Simulation summary

* Cd6Se4TeS (space group C222, #21): M06-SX (remark: doubtful: it includes the strain energy of another functional's geometry) mixing enthalpy with respect to I-4m2 Cd3Se2Te and I-4m2 Cd3Se2S 1.396 meV/atom
* La2Ga2Sn (space group P4/mbm, #127), neutral point defect V(Sn), 30-site supercell: r²SCAN density of states within about 0.4 eV of the Fermi energy 0.642 states/eV per atom
* CoCu4Al5 (space group C2/m, #12): MACE-MPA-0 (machine-learned potential) ΔE_f -0.27 eV per atom
* CoAsTe (space group P213), (001) surface, 5.9 Å film: r²SCAN calculated bandgap 0.31 eV
* Hf4Fe (space group I4/m, #87), (100) facet, film thickness 3.8 Å: r²SCAN calculated bandgap 0.00 eV
* Mg5Pd (space group P4/mmm, #123), neutral point defect Mg(Pd), 24-site supercell: r²SCAN density of states within about 0.4 eV of the Fermi energy 0.360 states/eV per atom
* ordered GaTe0.5Se0.5 (space group Pnma, #62), 2D sheet, layer number N = 1: LDA valence band maximum below the vacuum level 5.62 eV
* CoNi3 (space group R-3m): GGA-PBEsol a 2.445 angstrom, lattice parameter c 24.05 angstrom, theoretical density 9.399 g/cm³, ⟨d_NN⟩ 2.442 angstrom, separation of the closest pair of atoms 2.441 angstrom
* Hf2Ta2Se7Te (space group Pm), neutral Ta vacancy (site 2 of 2), 24-atom cell: r2SCAN+D3(BJ) mean radial displacement of the defect's first coordination shell (positive outward) -0.024 angstrom, largest host-atom relaxation distance 0.201 angstrom
* Rb2In2As2O (space group C2/m, #12), (010) facet, film thickness 8.6 Å: r²SCAN calculated smallest direct gap 1.016 eV
* NiAg2Cu4 (space group I4mm, #107), (100) facet, film thickness 6.9 Å: r2SCAN+rVV10 (remark: doubtful: the cells may differ in a second way, such as a distortion that only some of them made, so their differences needn't come from the stated change) surface energy σ 1.89 J m-2
* scheelite-type CaWO4, point defect Mn(W), 25% Mn-doped: AM05 total magnetic moment per cell 1 μB, largest on-site spin moment 0.767 μB
* NbWSi2C4 (space group P3m1, #156), (11-20) facet, film thickness 7.8 Å: HISS density of states within about 0.2 eV of the Fermi energy 0.171 states/eV per atom
* Pd2Au3Sn2 (space group C2/m, #12), (010) facet, film thickness 8.7 Å: HSE (remark: doubtful: it includes the strain energy of another functional's geometry) surface energy σ 0.97 J m-2
* Y2Rh3PdIn2 (space group P3m1, #156), neutral point defect Pd(Rh) (next to 3 In, 1 Pd, 3 Rh and 4 Y), 32-site supercell: r²SCAN mean radial displacement of the defect's first coordination shell (positive outward) 0.016 angstrom, largest host-atom relaxation distance 0.052 angstrom
* ZrMn3In6 (space group Pm, #6): HSE ΔE_f -0.08 eV per atom
* CaNb6Sn6 (space group P6/mmm), In substituting for Sn (site 1 of 3), 1 in 12: TM (remark: doubtful: it includes the strain energy of another functional's geometry) substitution energy 0.93 eV
* Hf4AlGe7 (space group C2, #5), neutral point defect Ge(Al), relative to the pure elements, supercell of 48 atoms: MS-PBEl (remark: doubtful: it includes the strain energy of another functional's geometry) defect formation enthalpy ΔH_f 0.16 eV
* HfW2MoSi8 (space group Fmmm), Ge substituting for Si (next to 1 Mo, 5 Si and 4 W), 1 in 16: GGA-PBEsol substitution energy 0.60 eV
* Al5AsTe2Se2 (space group Immm, #71): PET-OMAD-S (machine-learned potential) K_0 60 GPa
* CaIn2Te4 (space group I422): HSE calculated bandgap 1.44 eV
* Hf2MoO6 (space group C2/m, #12): GGA-PBEsol mean atomic volume 10.9 Å³/atom
* Ta2WTiC4 (space group I-4m2, #119), (100) facet, film thickness 6.6 Å: r²SCAN density of states within about 0.2 eV of the Fermi energy 0.424 states/eV per atom
* NaRhSe2 (space group R-3m, #166), (11-20) facet, film thickness 3.8 Å: LDA (remark: doubtful: it includes the strain energy of another functional's geometry) surface energy σ 0.79 J m-2